## bare tetragonal SrTiO3(001), TiO2-ended, ordered monolayer of the alcohol C12H26O (R-OH → RO* + H*, R = dodecyl, H* on a surface anion), molecules packed at 3.3 per nm², 1 to a cell
rev-vdW-DF2 results
remark: not checked against measurements
reaction energy per molecule (from the uncoated surface and the gas, negative if favourable): -2.37 eV
reaction energy per area (from the uncoated surface and the gas, negative if favourable): -7.8 eV/nm²

## bare Ni(111) substrate, ordered monolayer of the carboxylic acid C11H5F17O2 (R-COOH → RCOO* + ½ H2, R = 1H,1H,2H,2H-perfluorodecyl), molecules packed at 2.4 per nm², 1 to a cell
r²SCAN+rVV10 on rev-vdW-DF2 geometries results
remark: not checked against measurements
reaction energy per molecule (from the uncoated surface and the gas, negative if favourable): -1.95 eV
work function of the uncoated surface: 5.02 eV

## clean GaN(10-10), ordered monolayer of the phosphonic acid C10H6F17O3P (R-PO(OH)2 → RPO3H* + H*, R = 1H,1H,2H,2H-perfluorodecyl, H* on a surface anion), molecules packed at 2.43 per nm², 2 to a cell
rev-vdW-DF2 results
remark: not checked against measurements; protons moved, so the layer isn't quite the equation's product
reaction energy per molecule (from the uncoated surface and the gas, negative if favourable): -5.69 eV
reaction energy per area (from the uncoated surface and the gas, negative if favourable): -13.9 eV/nm²

## pristine anatase TiO2(101), ordered monolayer of C6H6O (R-OH → RO* + H*, R = phenyl, H* on a surface anion), molecules packed at 2.58 per nm², 1 to a cell
BEEF-vdW on rev-vdW-DF2 geometries results
remark: not checked against measurements
reaction energy per molecule (from the uncoated surface and the gas, negative if favourable): -0.93 eV

## bare Cu(100) substrate, ordered monolayer of the phosphonic acid C6H2F5O3P (R-PO(OH)2 → RPO3H* + ½ H2, R = pentafluorophenyl), molecules packed at 3.16 per nm², 2 to a cell
optB88-vdW on rev-vdW-DF2 geometries results
remark: not checked against measurements
reaction energy per molecule (from the uncoated surface and the gas, negative if favourable): -2.25 eV

## bare Al(111) substrate, ordered monolayer of the alkyne C20H38 (R-C≡CH → RCC* + ½ H2, R = octadecyl), molecules packed at 4.15 per nm², 2 to a cell
optB88-vdW on rev-vdW-DF2 geometries results
remark: not checked against measurements; a thicker slab binds a little more weakly
reaction energy per molecule (from the uncoated surface and the gas, negative if favourable): -2.68 eV

## clean Ta-terminated θ-TaN(0001), ordered monolayer of the carboxylic acid C7H6O2 (R-COOH → RCOO* + ½ H2, R = phenyl), molecules packed at 4.48 per nm², 2 to a cell
r²SCAN+rVV10 on rev-vdW-DF2 geometries results
remark: not checked against measurements; the uncoated surface has a lower, rebuilt form; a carboxylate has bent over, and binds through its carbon too; a packing with broken molecules is lower, so the layer may not last
reaction energy per molecule (from the uncoated surface and the gas, negative if favourable): -3.69 eV

## bare Ag(111), ordered monolayer of the phosphonic acid C11H26NO3P (R-PO(OH)2 → RPO3H* + ½ H2, R = 11-aminoundecyl), 4.63 molecules per nm², 1 per cell
BEEF-vdW on rev-vdW-DF2 geometries results
remark: not checked against measurements
reaction energy per molecule (from the uncoated surface and the gas, negative if favourable): -1.30 eV
work function of the uncoated surface: 4.65 eV

## bare Ru(0001) substrate, ordered monolayer of the alkyne C12H5F17 (R-C≡CH → RCC* + ½ H2, R = 1H,1H,2H,2H-perfluorodecyl), molecules packed at 3.17 per nm², 2 to a cell
BEEF-vdW on rev-vdW-DF2 geometries results
remark: not checked against measurements
reaction energy per molecule (from the uncoated surface and the gas, negative if favourable): -2.88 eV
work function of the uncoated surface: 5.24 eV

## bare Ta(110) substrate, ordered monolayer of the thiol C11H25NS (R-SH → RS* + ½ H2, R = 11-aminoundecyl), molecules packed at 3.72 per nm², 2 to a cell
rev-vdW-DF2 results
remark: not checked against measurements
reaction energy per molecule (from the uncoated surface and the gas, negative if favourable): -3.76 eV
reaction energy per area (from the uncoated surface and the gas, negative if favourable): -14.0 eV/nm²
work function of the uncoated surface: 5.06 eV

## bare TiN(100), ordered monolayer of the amine C4H11N (R-NH2 → RNH2*, R = butyl), 3.74 molecules per nm², 1 per cell
rev-vdW-DF2 results
remark: not checked against measurements
reaction energy per molecule (from the uncoated surface and the gas, negative if favourable): -1.11 eV
reaction energy per area (from the uncoated surface and the gas, negative if favourable): -4.2 eV/nm²
work function of the uncoated surface: 3.20 eV

## bare Rh(111) substrate, ordered monolayer of the alcohol C12H26O (R-OH → RO* + ½ H2, R = dodecyl), molecules packed at 5.36 per nm², 1 to a cell
rev-vdW-DF2 results
remark: not checked against measurements
reaction energy per molecule (from the uncoated surface and the gas, negative if favourable): -1.13 eV
reaction energy per area (from the uncoated surface and the gas, negative if favourable): -6.0 eV/nm²
work function of the uncoated surface: 5.46 eV

## bare W(110) substrate, ordered monolayer of the phosphonic acid C11H23O3P (R-PO(OH)2 → RPO3H* + ½ H2, R = undec-10-enyl), molecules packed at 4.04 per nm², 2 to a cell
BEEF-vdW on rev-vdW-DF2 geometries results
remark: not checked against measurements
reaction energy per molecule (from the uncoated surface and the gas, negative if favourable): -2.89 eV
work function of the uncoated surface: 5.07 eV

## adsorbate-free rutile-type SnO2(110), ordered monolayer of the thiol C11H25NS (R-SH → RS* + H*, R = 11-aminoundecyl, H* on a surface anion), molecules packed at 2.33 per nm², 1 to a cell
r²SCAN+rVV10 on rev-vdW-DF2 geometries results
remark: not checked against measurements; sensitive to the slab's thickness
reaction energy per molecule (from the uncoated surface and the gas, negative if favourable): -3.14 eV

## bare Co(0001) substrate, ordered monolayer of the carboxylic acid C13H10O2 (R-COOH → RCOO* + ½ H2, R = biphenyl-4-yl), molecules packed at 4.76 per nm², 2 to a cell
optB88-vdW on rev-vdW-DF2 geometries results
remark: not checked against measurements
reaction energy per molecule (from the uncoated surface and the gas, negative if favourable): -2.10 eV

## bare wurtzite ZnO(10-10), ordered monolayer of the carboxylic acid C7H6O2 (R-COOH → RCOO* + H*, R = phenyl, H* on a surface anion), molecules packed at 3.98 per nm², 2 to a cell
BEEF-vdW on rev-vdW-DF2 geometries results
remark: not checked against measurements
reaction energy per molecule (from the uncoated surface and the gas, negative if favourable): -2.15 eV